Simulation summary

Crystal & Space group & Theory & Remark & Result \\
\hline
AuIrSc$_4$ & P4/mmm & PET-OMat-S (machine-learned potential) & - & arithmetic mean of the Voigt and Reuss shear moduli 33.34 GPa; polycrystalline Young's modulus (Hill) 87.73 GPa; elastic constant C$_{11}$ 132.4 GPa; elastic constant C$_{12}$ 59.72 GPa; elastic constant C$_{13}$ 67.68 GPa; elastic constant C$_{33}$ 80.93 GPa \\
Ag$_2$Ba$_2$AsSb & P$\bar{6}$m2 & PET-MAD-S 1.6 (machine-learned potential) & - & arithmetic mean of the Voigt and Reuss shear moduli 30.28 GPa; polycrystalline Young's modulus (Hill) 74.42 GPa; elastic constant C$_{11}$ 98.38 GPa; elastic constant C$_{12}$ 31.39 GPa; elastic constant C$_{13}$ 22.77 GPa; elastic constant C$_{33}$ 69.02 GPa \\
Tl$_2$SBr$_2$Cl$_4$ & I4/mmm & PET-OMAD-S (machine-learned potential) & - & arithmetic mean of the Voigt and Reuss shear moduli 9.69 GPa; polycrystalline Young's modulus (Hill) 24.95 GPa; Γ-point frequency of the computational cell's topmost phonon branch 333.7 cm^-1; Poisson's ratio (Hill) 0.287; polycrystalline longitudinal sound velocity 2.476 km s⁻¹; transverse elastic wave velocity in the polycrystal 1.353 km s⁻¹ \\
TiZrZnMgN$_4$ & P2/m & GGA-PBEsol & - & arithmetic mean of the Voigt and Reuss shear moduli 113.2 GPa; polycrystalline Young's modulus (Hill) 286.9 GPa; Γ-point frequency of the computational cell's topmost phonon branch 676.4 cm^-1; Poisson's ratio (Hill) 0.267; polycrystalline longitudinal sound velocity 7.938 km s⁻¹; transverse elastic wave velocity in the polycrystal 4.475 km s⁻¹ \\
CrVO4-type TlPO$_4$ & - & r²SCAN & - & arithmetic mean of the Voigt and Reuss shear moduli 36.88 GPa; polycrystalline Young's modulus (Hill) 95.17 GPa; Poisson's ratio (Hill) 0.290; polycrystalline longitudinal sound velocity 4.443 km s⁻¹; transverse elastic wave velocity in the polycrystal 2.416 km s⁻¹ \\
InMoO$_4$ & Cmmm & GGA-PBEsol & - & arithmetic mean of the Voigt and Reuss shear moduli 80.04 GPa; polycrystalline Young's modulus (Hill) 211.6 GPa; Poisson's ratio (Hill) 0.322; polycrystalline longitudinal sound velocity 6.931 km s⁻¹; transverse elastic wave velocity in the polycrystal 3.554 km s⁻¹; Debye temperature (elastic) 517.6 K \\
InRuZr$_2$ & P4/mmm & PET-MAD-S 1.6 (machine-learned potential) & - & arithmetic mean of the Voigt and Reuss shear moduli 32.24 GPa; polycrystalline Young's modulus (Hill) 87.27 GPa; elastic constant C$_{11}$ 194.3 GPa; elastic constant C$_{12}$ 64.07 GPa; elastic constant C$_{13}$ 69.42 GPa; elastic constant C$_{33}$ 119.8 GPa \\
Y2PtAl & Amm2 & PET-MAD-S 1.6 (machine-learned potential) & - & arithmetic mean of the Voigt and Reuss shear moduli 22.25 GPa; polycrystalline Young's modulus (Hill) 60.73 GPa; Poisson's ratio (Hill) 0.365; polycrystalline longitudinal sound velocity 3.874 km s⁻¹; transverse elastic wave velocity in the polycrystal 1.788 km s⁻¹; Debye temperature (elastic) 208.3 K \\
Hg$_2$Li$_2$PSb & R3m & SevenNet-0 (machine-learned potential) & doubtful: it relaxed to a cell whose proportions differ from the given one's by over 8% & arithmetic mean of the Voigt and Reuss shear moduli 10.48 GPa; polycrystalline Young's modulus (Hill) 28.79 GPa; elastic constant C$_{11}$ 49.12 GPa; elastic constant C$_{12}$ 29.79 GPa; elastic constant C$_{13}$ 31.88 GPa; elastic constant C$_{33}$ 58.74 GPa \\
ZnHgS$_2$ & Pna2$_1$ & Stillinger-Weber (force field) & - & arithmetic mean of the Voigt and Reuss shear moduli 20.49 GPa; polycrystalline Young's modulus (Hill) 55.98 GPa; Poisson's ratio (Hill) 0.366; polycrystalline longitudinal sound velocity 3.972 km s⁻¹; transverse elastic wave velocity in the polycrystal 1.827 km s⁻¹; Debye temperature (elastic) 217.7 K \\
Mo$_2$TiHf & P4/mmm & PET-OMAD-S (machine-learned potential) & - & arithmetic mean of the Voigt and Reuss shear moduli 25.60 GPa; polycrystalline Young's modulus (Hill) 72.76 GPa; elastic constant C$_{11}$ 207.4 GPa; elastic constant C$_{12}$ 125.2 GPa; elastic constant C$_{13}$ 128.6 GPa; elastic constant C$_{33}$ 206.0 GPa \\
Zn$_4$Mg$_4$S$_7$Se & P3m1 & PET-OMat-S (machine-learned potential) & - & arithmetic mean of the Voigt and Reuss shear moduli 22.92 GPa; polycrystalline Young's modulus (Hill) 60.88 GPa; elastic constant C$_{11}$ 92.31 GPa; elastic constant C$_{12}$ 45.08 GPa; elastic constant C$_{13}$ 37.41 GPa; elastic constant C$_{33}$ 106.5 GPa \\
VZn3Ga3 & R-3m & PET-MAD-S 1.6 (machine-learned potential) & - & arithmetic mean of the Voigt and Reuss shear moduli 52.00 GPa; polycrystalline Young's modulus (Hill) 131.4 GPa; elastic constant C$_{11}$ 180.2 GPa; elastic constant C$_{12}$ 60.85 GPa; elastic constant C$_{13}$ 49.01 GPa; elastic constant C$_{33}$ 158.0 GPa \\
Al$_6$PAs$_4$Sb & P3m1 & PET-OMat-S (machine-learned potential) & - & arithmetic mean of the Voigt and Reuss shear moduli 36.46 GPa; polycrystalline Young's modulus (Hill) 92.12 GPa; elastic constant C$_{11}$ 116.5 GPa; elastic constant C$_{12}$ 43.76 GPa; elastic constant C$_{13}$ 32.33 GPa; elastic constant C$_{33}$ 134.3 GPa \\
Zr$_2$Hf$_2$CN$_3$ & P4mm & PET-OMat-S (machine-learned potential) & - & arithmetic mean of the Voigt and Reuss shear moduli 152.0 GPa; polycrystalline Young's modulus (Hill) 374.9 GPa; elastic constant C$_{11}$ 431.8 GPa; elastic constant C$_{12}$ 173.0 GPa; elastic constant C$_{13}$ 101.9 GPa; elastic constant C$_{33}$ 489.7 GPa \\
AlZn$_2$Ti$_3$ & Cmmm & MACE-MPA-0 (machine-learned potential) & - & arithmetic mean of the Voigt and Reuss shear moduli 61.69 GPa; polycrystalline Young's modulus (Hill) 158.3 GPa; Poisson's ratio (Hill) 0.283; polycrystalline longitudinal sound velocity 6.210 km s⁻¹; transverse elastic wave velocity in the polycrystal 3.413 km s⁻¹; Debye temperature (elastic) 451.9 K \\
ZnRh$_2$Nb & I4/mmm & PET-OMat-S (machine-learned potential) & - & arithmetic mean of the Voigt and Reuss shear moduli 69.94 GPa; polycrystalline Young's modulus (Hill) 188.2 GPa; elastic constant C$_{11}$ 256.0 GPa; elastic constant C$_{12}$ 160.2 GPa; elastic constant C$_{13}$ 184.1 GPa; elastic constant C$_{33}$ 264.6 GPa \\
Zn$_3$Ga$_4$Ba & P4/mmm & PET-OMat-S (machine-learned potential) & - & arithmetic mean of the Voigt and Reuss shear moduli 21.65 GPa; polycrystalline Young's modulus (Hill) 56.04 GPa; elastic constant C$_{11}$ 69.92 GPa; elastic constant C$_{12}$ 26.71 GPa; elastic constant C$_{13}$ 32.24 GPa; elastic constant C$_{33}$ 91.45 GPa \\
AgLi$_4$Y & F$\bar{4}$3m & GGA-PBEsol & - & arithmetic mean of the Voigt and Reuss shear moduli 8.82 GPa; polycrystalline Young's modulus (Hill) 24.24 GPa; elastic constant C$_{11}$ 43.56 GPa; elastic constant C$_{12}$ 26.72 GPa; elastic constant C$_{44}$ 9.09 GPa; Poisson's ratio (Hill) 0.375 \\
CuScCaTe$_3$ & Cmcm & PET-OMAD-S (machine-learned potential) & - & arithmetic mean of the Voigt and Reuss shear moduli 16.06 GPa; polycrystalline Young's modulus (Hill) 42.98 GPa; Poisson's ratio (Hill) 0.338; polycrystalline longitudinal sound velocity 3.370 km s⁻¹; transverse elastic wave velocity in the polycrystal 1.667 km s⁻¹; Debye temperature (elastic) 189.4 K \\
GaPOS$_3$ & P1 & GGA-PBEsol & - & arithmetic mean of the Voigt and Reuss shear moduli 18.40 GPa; polycrystalline Young's modulus (Hill) 44.52 GPa; Poisson's ratio (Hill) 0.210; polycrystalline longitudinal sound velocity 4.179 km s⁻¹; transverse elastic wave velocity in the polycrystal 2.532 km s⁻¹ \\
NiPtSi & P4$_2$/mmc & MACE-MPA-0 (machine-learned potential) & - & arithmetic mean of the Voigt and Reuss shear moduli 51.87 GPa; polycrystalline Young's modulus (Hill) 141.6 GPa; elastic constant C$_{11}$ 243.8 GPa; elastic constant C$_{12}$ 135.4 GPa; elastic constant C$_{13}$ 143.4 GPa; elastic constant C$_{33}$ 238.0 GPa \\
Ta3Au & Cmmm & PET-OMAD-S (machine-learned potential) & - & arithmetic mean of the Voigt and Reuss shear moduli 49.46 GPa; polycrystalline Young's modulus (Hill) 136.5 GPa; Poisson's ratio (Hill) 0.380; polycrystalline longitudinal sound velocity 3.804 km s⁻¹; transverse elastic wave velocity in the polycrystal 1.672 km s⁻¹; Debye temperature (elastic) 217.1 K \\
In$_2$Ni$_2$Sb & P$\bar{3}$m1 & MACE-MPA-0 (machine-learned potential) & - & arithmetic mean of the Voigt and Reuss shear moduli 30.61 GPa; polycrystalline Young's modulus (Hill) 82.01 GPa; elastic constant C$_{11}$ 119.6 GPa; elastic constant C$_{12}$ 72.25 GPa; elastic constant C$_{13}$ 57.84 GPa; elastic constant C$_{33}$ 152.9 GPa \\